Computed values

- barium silicide (P6/mmm), -1% uniaxial strain along [11-20]: BEEF-vdW DOS within ~0.2 eV of E_F 0.627 states/eV per atom, Fermi-surface average of v_F 5.385 10⁵ m/s, ΔE vs. the undeformed cell -0.831 meV per atom, σ_uniaxial (tensile > 0) 0.107 GPa
- GaInLi2Te4 (I-4), at 8 GPa: HSEsol calculated direct band gap 2.639 eV